DFT results

formula; case; method; remark; result
amorphous In-Ga oxide (In:Ga = 3:1); "Ga atom (bonded to 4 O; 3.56 Å from the defect) at interstitial H (charge -1; as a hydroxyl; nearest metals In at 2.6 Å, In at 2.6 Å, In at 2.7 Å, In at 2.7 Å and In at 3.1 Å)"; r2SCAN; "not checked against measurements; a learned potential made the glass; metals trap two of the electrons, and in HSE06 such forms are almost never as stable as charge +1; includes a lasting rearrangement of the glass; without the cell's charged background, about 0.2 eV higher per unit of positive charge; with the core hole its sign may differ"; "initial-state gallium 1s core-electron binding energy minus its mean value in the film without defects 0.36 eV; change in the atom's initial-state Ga 1s binding energy on introducing the defect 0.19 eV"
alpha-Al2O3; nearest-neighbor La_Al–Ga_Al pair, charge +1, spin 1/2, about C1 symmetry, nucleus: La with 10 O at 2.14 to 3.04 Å, part of the defect, 4.16 Å from the atom with the most spin; HSE06; the isotropic part lacks core polarization; "isotropic hyperfine constant a_iso of ¹³⁹La 34.4 MHz; b(¹³⁹La) (A∥ = a_iso + 2b) 39.9 MHz"
N on Si's site near the interface of pseudomorphic Si0.75Ge0.25 on Si(001); 3.1 Å into the Si0.75Ge0.25 from interface 1; HSE06; "one site in one model; shallow levels aren't counted"; "stable charge state q at EF = EV (Si0.75Ge0.25) 1 e; thermodynamically stable charge state at EF = E_CBM in Si0.75Ge0.25 -1 e"
Ge(110) with one H bonded to every outermost Ge atom; "etch step F(g) → F (on the site's own Ge), with the surface's Ge-Ge parted (the first reaction of F• near the Ge-Ge chain bond of (*Ge)(*GeH)GeF2; once the site has reacted with 1 HF), 1.36 nm² cell"; HSE06-D3(BJ)//r²SCAN+rVV10; not checked against measurements; energy of the product relative to the separated reactants -3.35 eV
splitting of the germanium model compound GeH(GeH3)(OH)-GeH3 at the Ge-Ge bond by the NH2O⁻ anion in water; 3 further explicit waters, etchant at 1 mol/L, associative path; ωB97M-V/SMD//B3LYP-D4; this method missed its lab check; "free energy of the pre-reaction complex with respect to the isolated reactants at 25 °C 5.3 kJ mol⁻¹; ΔG(INT1, adduct) at 25 °C relative to separated reactants 6.9 kJ mol⁻¹; second-intermediate free energy referenced to the free reactants (bond broken, entering group bonded to the centre, 25 °C) 45.6 kJ mol⁻¹; Gibbs free energy change at 25 °C from the isolated reactants to the third transition state (transfer of hydrogen) 72.9 kJ mol⁻¹; relative Gibbs energy of the post-reaction complex (25 °C, separated reactants as zero) 6.5 kJ mol⁻¹"
SiH(NMe2)3 adsorbed on bare β-Si3N4(0001); coverage 0.67 per nm², reacted: split into SiC6H18N3 (on N and Si) and H (on N), 1 C-H bond opened; rev-vdW-DF2//r²SCAN+rVV10; "not checked against measurements; the surface is metastable, as it has a lower form; other products may be lower"; energy of reactive adsorption from the gas phase, negative for exothermic adsorption -5.87 eV
B4 ZnO with 8.33% S occupancy of the anion site; stress-free, Zn48O44S4 cell; LDA; not checked against measurements; "unit-cell parameter a 3.230 Å; lattice constant c 5.230 Å"
amorphous-phase Ta2O5; one triplet O2 molecule, at one cell's bottleneck, in a ring of 6 Ta and 6 O atoms, centred 1.22 Å from the nearest atom of the undisturbed glass, closest contact O to O 2.34 Å; r²SCAN+rVV10; "not checked against measurements; a learned potential made the glass; bonds of the glass change; the search can miss sites where the gas takes an electron or reacts"; "permeation activation energy EP (maximum along the most favorable pathway through the glass, measured from the free gas) 2.45 eV; activation energy for diffusion, from the most stable site to the top of the easiest path through the glass 2.82 eV; zero-point energy correction to the permeation barrier 0.06 eV"
aqueous cleavage of the Si-Si bond of SiF3-SiH2CH3 (a cluster model of carbon-doped silicon) by F⁻; 3 further explicit waters, etchant at 1 mol/L, associative path; r²SCAN-D4/SMD//B3LYP-D4; "this method missed its lab check; the change with temperature is unreliable"; log10 of the per-bond transition state theory rate in s⁻¹ at 80 °C in 1 M etchant 0.1
short-circuited Pt/o-Hf0.5Zr0.5O2/Pt heterostructure (polar Pca2_1 phase, all layers (111)-oriented); 6 cation planes thick, ordered alloy, fcc Pt strained to fit the film, abrupt single-domain model, polarization counted from cubic fluorite, with 1 O added for each outermost cation at its top interface; LDA on r²SCAN+rVV10 geometries; "not checked against measurements; an electrode reconstructed"; up-minus-down polarization difference in n-type SBH, averaged over both electrodes 0.23 eV
H/Si(110) (H-capped everywhere but the reacting site); band of the bend of SiH bonded to three Si (4 modes per cell) beside the reacting site before the step BH3(g) → BH2* + H* (at two bonded surface atoms (bare Si and bare Si)), 1.3 nm² cell; r²SCAN+rVV10; -; "harmonic freq. (intensity-weighted avg.) 625 cm⁻¹; harmonic wavenumber after deuteration (H → D) 466 cm⁻¹"
aminated (001) surface of monoclinic HfO2 with 3.8 bridging NH2 and 3.8 bridging OH groups per nm²; "surface Hf atom (bonded to 5 O and N, and to Cl of the adsorbate; 1.2 Å below the adsorbate-free surface's top heavy atom) beside reacted Cl2 (split into Cl (on Hf) and Cl (on N)), coverage 0.95 per nm²"; r²SCAN on r²SCAN+rVV10 geometries; "the surface is metastable, as it has a lower form; other products may be lower"; "ground-state QTAIM charge of Hf 2.61 e; QTAIM charge of Hf in the presence of the core hole, including the hole's charge 2.70 e"